1. TiN(111) bearing a full monolayer of O on the next N sites, one third of them capped with H, vs. amorphous SiO2 at 4.1 OH/nm², initial uptake of (1-ethyl-1,4-cyclohexadiene)(ethylbenzene)ruthenium with no inhibitor, precursor gas at 10 Pa: transition-state theory on rev-vdW-DF2//r2SCAN+rVV10 (no better than guessing on published processes) (remark: this method missed its lab check on sticking probabilities; first steps on ideal surfaces, not a film's selectivity; one patch of a glass that a learned potential made; the limits are for a further step that takes 1 s or no time; the reference surface relaxed to a lower form; the slab has a lower form; this approach missed its lab check on selectivity; uptake on SiO2 is rough; uptake on oxidised TiN is rough) lower bound on log₁₀(r_TiN,ox/r_SiO2) for oxidized TiN at 150 °C -10.8, lower bound on log₁₀(r_TiN,ox/r_SiO2) for oxidized TiN at 350 °C -8.1, upper limit of log10 of the uptake rate on oxidized TiN over that on SiO2 at 150 °C -4.7, upper limit of log10 of the uptake rate on oxidized TiN over that on SiO2 at 350 °C -0.9